DFT results

Compound; System; Method; Remark; Mo 3d5/2 BE (vs. EF, one-point calibration to experiment) [eV]; Mo 3d5/2 CLS relative to the substrate component [eV]; Mo 3d5/2 BE shift from the substrate line (initial-state part only) [eV]; Final-state relaxation term in BE(Mo 3d5/2) − BE(substrate Mo 3d5/2) [eV]
Mo(110), with half a layer of O in threefold hollows (2×1); "surface Mo atom (bonded to 2 O and 10 Mo, and to Zn of the adsorbate; 1.1 Å below the adsorbate-free surface's top heavy atom) beside intact adsorbed ZnEt2, coverage 0.89 per nm²"; r²SCAN ΔSCF on r²SCAN+rVV10 geometries; "its lab check passed, but had no case like this; at best metastable, as a reacted form is lower"; 228.24; 0.35; 0.40; -0.05